Computed values

HISS predicts that Gd substituting for La in LaIrAl3 in I4mm (1 in 5) has a density of states within about 0.4 eV of the Fermi energy of 0.465 states/eV per atom, a spin polarization near the Fermi level of 0.66 %, a total spin magnetic moment of the cell of 7.364 μB and a largest local magnetic moment (spin contribution) of 7.156 μB. HSEsol gives Hg_Al in Al2Ag5Au5 in C2/m (1 in 6) a density of states within about 0.4 eV of the Fermi energy of 0.230 states/eV per atom. BLYP predicts that Nb2CSb in R-3m has a density of states within about 0.4 eV of the Fermi energy of 0.665 states/eV per atom. DFT-PBEsol predicts that Mg_Zn in ZnIrNb in P-62m (1 in 9) has a density of states within about 0.4 eV of the Fermi energy of 0.724 states/eV per atom.